First-principles data

orthorhombic GeS (100)/orthorhombic Ba2ZnAs2 (010) | r2SCAN+rVV10 | interface separation energy: 0.63 J m-2 | closest atomic contact across the interface: 2.61 angstrom | interface dipole Δ: 1.40 eV
orthorhombic Ca2SiO4 (010)/rhombohedral MgPdF6 (01-12) | r2SCAN+rVV10 | interface separation energy: 1.27 J m-2 | closest atomic contact across the interface: 2.02 angstrom | interface dipole Δ: -2.55 eV